{"compound": "fcc titanium", "method": "DFT (r2SCAN)", "remark": "doubtful: it includes the strain energy of another functional's geometry", "energy relative to the hcp structure [meV/atom]": 73.23}
{"compound": "bcc platinum", "method": "MEAM (force field)", "energy relative to the hcp structure [meV/atom]": 253.5}
{"compound": "Sc", "space_group": "Fm-3m", "method": "WC", "remark": "doubtful: it includes the strain energy of another functional's geometry", "energy relative to the hcp structure [meV/atom]": 46.62}
{"compound": "copper (Cu)", "method": "PET-MAD-S 1.6 (machine-learned potential)", "energy relative to the hcp structure [meV/atom]": -10.66}
{"compound": "aluminum (Al)", "space_group": "Im-3m", "method": "SevenNet-0 (machine-learned potential)", "energy relative to the hcp structure [meV/atom]": 48.05}
{"compound": "fcc cobalt", "method": "SevenNet-l3i5 (machine-learned potential)", "energy relative to the hcp structure [meV/atom]": 4.26}
{"compound": "bcc cadmium", "method": "r2SCAN+D3(BJ)", "remark": "doubtful: it includes the strain energy of another functional's geometry", "energy relative to the hcp structure [meV/atom]": 99.12}
{"compound": "Hf", "space_group": "Fm-3m", "method": "DFT (r2SCAN)", "remark": "doubtful: it includes the strain energy of another functional's geometry", "energy relative to the hcp structure [meV/atom]": 84.46}
{"compound": "Tl", "space_group": "Fm-3m", "method": "DFT (PBEsol)", "remark": "doubtful", "energy relative to the hcp structure [meV/atom]": 19.21}
{"compound": "silver (Ag)", "method": "WC", "remark": "doubtful: it includes the strain energy of another functional's geometry", "energy relative to the hcp structure [meV/atom]": -4.87}
{"compound": "Zr", "space_group": "Fm-3m", "method": "MEAM (force field)", "energy relative to the hcp structure [meV/atom]": 54.64}